Calculated properties

According to r2SCAN+rVV10, ZnNi₂Sc₂ (Immm) has an electronic DOS in a window of about ±0.2 eV centered on the Fermi energy of 0.597 states/eV per atom.
According to BEEF-vdW, D022 Pt₃V ((100)-plane biaxial strain: +3%) has an electronic DOS in a window of about ±0.2 eV centered on the Fermi energy of 0.905 states/eV per atom, a mean carrier speed at the Fermi energy of 3.261 10⁵ m/s, a near-E_F spin polarization of 36.18 %, a maximum atom-resolved spin moment of 0.863 μ_B, a strain energy per atom of 20.28 meV/atom and a ⟨σ_∥⟩ (tension positive) of 6.813 GPa. Experiment gives unstrained Pt3V (phase not stated) an ordered moment of 1 μB (for V, 1.7 K, atomically ordered).
According to DFT (PBEsol), HfCu₂As₂ (P-3m1) has an electronic DOS in a window of about ±0.2 eV centered on the Fermi energy of 0.155 states/eV per atom, a G_Hill of 41.93 GPa, a VRH Young's modulus of 113.3 GPa, an elastic modulus C11 of 205.6 GPa, an elastic modulus C12 of 88.82 GPa and an elastic modulus C13 of 90.97 GPa.
According to WC, In₂Ni (Fm-3m) has an electronic DOS in a window of about ±0.2 eV centered on the Fermi energy of 0.453 states/eV per atom and a mean carrier speed at the Fermi energy of 9.457 10⁵ m/s.
At the mBEEF level, AuZrGe₂ (P4/nmm) (remark: doubtful: the cell isn't fully relaxed) shows an electronic DOS in a window of about ±0.2 eV centered on the Fermi energy of 0.401 states/eV per atom.
At the HSE06 hybrid DFT level, Hf₂NSe (R3m) shows an electronic DOS in a window of about ±0.2 eV centered on the Fermi energy of 0.477 states/eV per atom and a mean carrier speed at the Fermi energy of 5.436 10⁵ m/s.
At the BEEF-vdW level, NbZr₂C₂N (I4/mmm) shows an electronic DOS in a window of about ±0.2 eV centered on the Fermi energy of 0.328 states/eV per atom.
At the HSE06 hybrid DFT level, NiAl (Pmmn) shows an electronic DOS in a window of about ±0.2 eV centered on the Fermi energy of 0.379 states/eV per atom and a mean carrier speed at the Fermi energy of 6.699 10⁵ m/s.
According to WC, MoZrC (P31m) (at the lattice parameters of TiMoC) has an electronic DOS in a window of about ±0.2 eV centered on the Fermi energy of 0.557 states/eV per atom.
According to DFT-LDA, Ta₂Hf₂C₃N (Pmmm) has an electronic DOS in a window of about ±0.2 eV centered on the Fermi energy of 0.221 states/eV per atom.
At the HSE06 hybrid DFT level, PdPt2Bi2 (R-3m) (+1% biaxial strain in the (0001) plane) shows an electronic DOS in a window of about ±0.2 eV centered on the Fermi energy of 0.340 states/eV per atom, a strain energy per atom of 2.208 meV/atom and a ⟨σ_∥⟩ (tension positive) of 1.667 GPa.
According to HSE12s, Ga₂Mo₅Hf (P-4m2) has an electronic DOS in a window of about ±0.2 eV centered on the Fermi energy of 0.430 states/eV per atom.
According to PBEsol+SOC, AlCu₇ (Fm-3m) has an electronic DOS in a window of about ±0.2 eV centered on the Fermi energy of 0.264 states/eV per atom.
According to LDA+SOC, Mo₅W₂Ta (I4/mmm) has an electronic DOS in a window of about ±0.2 eV centered on the Fermi energy of 0.508 states/eV per atom.
According to HSE06 hybrid DFT, In₂Se (P-3m1) ((11-20)-plane biaxial strain: -1%) has an electronic DOS in a window of about ±0.2 eV centered on the Fermi energy of 0.262 states/eV per atom, a mean carrier speed at the Fermi energy of 8.705 10⁵ m/s, a strain energy per atom of 1.109 meV/atom and a ⟨σ_∥⟩ (tension positive) of -0.651 GPa.
At the DFT-LDA level, SnCdTe₂ (R-3m) (at the lattice parameters of PbSnTe₂) shows an electronic DOS in a window of about ±0.2 eV centered on the Fermi energy of 0.186 states/eV per atom.